First-principles data

SnS2 (space group R-3m), Mg substituting for Sn (site 1 of 2), 1 in 12 by r2SCAN (remark: doubtful: it includes the strain energy of another functional's geometry) -> energy of substitution 0.9 eV
Ba$_{3}$Pd$_{4}$Zn$_{4}$ (space group I$\bar{4}$2m), Au atom occupying a Zn lattice site (AuZn), 1 of 12 replaced by SevenNet-l3i5 (machine-learned potential) -> energy of substitution -0.3 eV
MoIr$_{2}$Co (space group Cmcm), Ni atom occupying a Co lattice site (NiCo), 1 of 8 replaced by PET-OMat-S (machine-learned potential) -> energy of substitution 0.1 eV
AlB$_{3}$P$_{3}$As (space group Pm), Te atom occupying an As lattice site (TeAs), 1 of 8 replaced by HSE06 (remark: doubtful: it includes the strain energy of another functional's geometry) -> energy of substitution 2.6 eV
NiCu$_{2}$Zn$_{3}$ (space group P$\bar{3}$m1), Pt atom occupying a Cu lattice site (PtCu) (site 3 of 3), 1 of 12 replaced by MS-B86bl (remark: doubtful: it includes the strain energy of another functional's geometry) -> energy of substitution -0.8 eV
MgScAg$_{2}$F$_{7}$ (space group Imm2), Br atom occupying a F lattice site (BrF) (site 1 of 6), 1 of 28 replaced by SevenNet-0 (machine-learned potential) -> energy of substitution 2.2 eV
NbS (space group P3m1), Ba atom occupying a Nb lattice site (BaNb), 1 of 18 replaced by r2SCAN -> energy of substitution 2.3 eV
LaZr$_{4}$Se$_{8}$ (space group R$\bar{3}$m), Hf atom occupying a Zr lattice site (HfZr) (site 2 of 2), 1 of 16 replaced by r2SCAN -> energy of substitution 0.1 eV